DFT results

DFT (r2SCAN) gives orthorhombic Ca3Pt2Ga9 (Immm) a reflectance at 450 nm of 56 %, a reflectance at 550 nm of 60 %, a reflectance at 633 nm of 60 % and a reflectance at 650 nm of 61 %.

DFT (r2SCAN) predicts that rhombohedral Ca3Pt8In (R3m) has a reflectance at 450 nm of 54 %, a reflectance at 550 nm of 56 %, a reflectance at 633 nm of 57 % and a reflectance at 650 nm of 57 %.

DFT (r2SCAN) gives tetragonal TlSr4Al2O9 (I4/mmm) a reflectance at 450 nm of 11 %, a reflectance at 550 nm of 7 %, a reflectance at 633 nm of 13 % and a reflectance at 650 nm of 12 %.

DFT (r2SCAN) gives Y3PtSi3 (C2/m) a reflectance at 450 nm of 43 %, a reflectance at 550 nm of 43 %, a reflectance at 633 nm of 42 % and a reflectance at 650 nm of 42 %.

DFT (r2SCAN) gives tetragonal Zr4CoAg (P4/mcc) a reflectance at 450 nm of 52 %, a reflectance at 550 nm of 56 %, a reflectance at 633 nm of 60 % and a reflectance at 650 nm of 61 %.

DFT (r2SCAN) gives cubic WNi4Ru (F-43m) a reflectance at 450 nm of 64 %, a reflectance at 550 nm of 67 %, a reflectance at 633 nm of 67 % and a reflectance at 650 nm of 67 %.

DFT (r2SCAN) gives tetragonal NbIr3Al2 (P4/mmm) a reflectance at 450 nm of 48 %, a reflectance at 550 nm of 51 %, a reflectance at 633 nm of 48 % and a reflectance at 650 nm of 48 %.

DFT (r2SCAN) predicts that VCoIr (P63/mmc) has a reflectance at 450 nm of 67 %, a reflectance at 550 nm of 64 %, a reflectance at 633 nm of 62 % and a reflectance at 650 nm of 62 %.

DFT (r2SCAN) gives tetragonal Y5ZnAl4 (P4/mmm) a reflectance at 450 nm of 57 %, a reflectance at 550 nm of 60 %, a reflectance at 633 nm of 62 % and a reflectance at 650 nm of 61 %.

r2SCAN+rVV10 gives NaVTe2 (C2/m) a reflectance at 450 nm of 33 %, a reflectance at 550 nm of 32 %, a reflectance at 633 nm of 28 % and a reflectance at 650 nm of 29 %.

DFT (r2SCAN) predicts that CaCuGa (C2/m) has a reflectance at 450 nm of 56 %, a reflectance at 550 nm of 60 %, a reflectance at 633 nm of 63 % and a reflectance at 650 nm of 63 %.

r2SCAN+rVV10 gives 1T-PtSe2 (P-3m1) a reflectance at 450 nm of 52 %, a reflectance at 550 nm of 47 %, a reflectance at 633 nm of 47 % and a reflectance at 650 nm of 48 %.

DFT (r2SCAN) gives tetragonal BaMgPdSn2 (P4/nmm) a reflectance at 450 nm of 38 %, a reflectance at 550 nm of 43 %, a reflectance at 633 nm of 42 % and a reflectance at 650 nm of 41 %.

r2SCAN+rVV10 predicts that tetragonal YRhBi2 (I4/mmm) has a reflectance at 450 nm of 51 %, a reflectance at 550 nm of 52 %, a reflectance at 633 nm of 56 % and a reflectance at 650 nm of 58 %.

DFT (r2SCAN) predicts that tetragonal NiZr2N2 (I4/mmm) has a reflectance at 450 nm of 33 %, a reflectance at 550 nm of 36 %, a reflectance at 633 nm of 36 % and a reflectance at 650 nm of 36 %.

DFT (r2SCAN) gives tetragonal Pd5In2Bi (I4/mmm) a reflectance at 450 nm of 48 %, a reflectance at 550 nm of 56 %, a reflectance at 633 nm of 61 % and a reflectance at 650 nm of 63 %.